Calculated properties

hexagonal niobium disilicide / r2SCAN meta-GGA / crystallographic density D_x 5.67 g/cm3 / atomization energy per atom 5.79 eV/atom / DOS at E_F 0.34 per eV per atom; vs lab value: density 5.66 g/cm³ (C40)